First-principles data

When tetragonal Sc5SiS4 in I4/m is calculated with DFT (LDA) (remark: doubtful: it includes the strain energy of another functional's geometry), the E_form is -1.9 eV atom⁻¹. When hexagonal CaZnPH in P6_3mc is calculated with DFT-r2SCAN, the electron band mass is 0.40 m_0. When trigonal MnCo3Al2 in P-3m1 is calculated with r2SCAN+rVV10, the density of states within about 0.4 eV of the Fermi energy is 0.536 states/eV per atom, the spin polarization near the Fermi level is 35.46 % and the max. atomic spin moment m_s is 3.123 μB. When a neutral vacant Sr site in cubic Sr2AuSb in Fm-3m (32-atom simulation cell, with respect to the elemental phases) is calculated with DFT-r2SCAN (remark: doubtful), the E_form is 3.3 eV. We ran PET-OMat-S (machine-learned potential) on a neutral vacant Te site (site 2 of 3) in monoclinic Mg2Zn2STe3 in Pm (32-atom simulation cell, with respect to the elemental phases) and found that its E_form is 3.0 eV. When a (001)-oriented surface of monoclinic Ti2RhSi2 in C2/m (7.9 Å thick film) is calculated with DFT-PBEsol, the workfunction is 3.9 eV. We ran HSEsol on the (110) surface of Mo8Cr in I4/mmm (13.1 Å film) and found that its workfunction is 4.8 eV. When monoclinic Cd4S3Te in Pm is calculated with SOGGA11, the theoretical widest DOS gap near the Fermi level E_F is 1.446 eV and the theoretical electronic gap between occupied and empty levels is 1.446 eV. When O substituting for F in Li4HF3 in Pm-3m (1 in 12) is calculated with DFT (LDA) (remark: doubtful: it includes the strain energy of another functional's geometry), the energy of substitution is 3.9 eV. We ran DFT (LDA) on hexagonal BaSrRh6Zn4 in P6/mmm and found that its density of states within about 0.4 eV of the Fermi energy is 1.119 states/eV per atom. We ran DFT-PBEsol on tetragonal Ti2Pd2InBi in I-42d and found that its lowest zone-centre optic mode frequency (negative when imaginary) is 71.75 cm-1. We ran vdW-DF2 on a (110)-oriented surface of tetragonal IrPt8 in I4/mmm (17.6 Å thick film) and found that its workfunction is 5.6 eV. We ran MACE-MPA-0 (machine-learned potential) on orthorhombic CoCu7Pd in Imm2 and found that its polycrystalline transverse sound velocity is 2.416 km/s and its Debye characteristic temperature from elastic data is 348.9 K. We ran rVV10 on neutral Mo on the Nb site (site 1 of 2) in orthorhombic Nb2MoVS8 in Pmm2 (24-atom simulation cell, with respect to the elemental phases) and found that its E_form is 0.6 eV. When the (11-20) surface of Hf2AsP in P63/mmc (9.2 Å film) is calculated with DFT-HSE06, the theoretical VBM–CBM gap is 0.0 eV. When tetragonal HfMnPd6 in P4/mmm is calculated with TM, the density of states within about 0.4 eV of the Fermi energy is 0.707 states/eV per atom, the spin polarization near the Fermi level is 7.40 % and the max. atomic spin moment m_s is 3.993 μB. When orthorhombic Sr4Ag2Cu2Bi3As in Imm2 is calculated with DFT-PBEsol, the density of states within about 0.4 eV of the Fermi energy is 0.146 states/eV per atom and the energy of mixing ΔE_mix (reference states: Sr2AgCuAs2 and Sr2AgCuBi2, both in space group P-6m2) is 29.98 meV atom⁻¹. We ran DFT-PBEsol on Mn replacing Ti (5-fold site) in tetragonal Ti2Ge in P4/nmm (site fraction 1/16) and found that its lattice parameter a is 3.643 Å, its c-axis length is 7.095 Å, its doped-site bond distance d_avg, averaged over the 5 nearest neighbours is 2.606 Å and its volume change per atom is -0.756 %. When neutral interstitial Ge in hexagonal Sc4InGeC2 in P-6m2 (32-atom simulation cell, with respect to the elemental phases) is calculated with DFT-r2SCAN, the E_form is 1.4 eV. We ran DFT-r2SCAN on Ge substituting for Bi (site 2 of 2) in BiTaO4 in P-1 (1 in 4) and found that its energy of substitution is 1.5 eV. We ran DFT-r2SCAN on neutral Al on the Mo site in hexagonal Mo2AlN in P6_3/mmc (32-atom simulation cell, with respect to the elemental phases) and found that its E_form is -0.6 eV. We ran MACE-MPA-0 (machine-learned potential) on tetragonal Ca2RhAgN in P4/mmm and found that its elastic tensor component C44 is 28.65 GPa, its isotropic Poisson ratio (VRH) is 0.292, its longitudinal wave velocity of the polycrystalline aggregate is 4.666 km/s, its polycrystalline transverse sound velocity is 2.530 km/s and its Debye characteristic temperature from elastic data is 313.7 K. We ran mBEEF on a neutral Co vacancy in a sheet of CoCl3 (32-atom cell) and found that its E_vac − E_CBM is 7.6 eV. When a (010)-oriented surface of α-plumbic oxide in Pbcn (8.9 Å thick film) is calculated with r2SCAN+rVV10, the γ_surf is 1.3 J m⁻².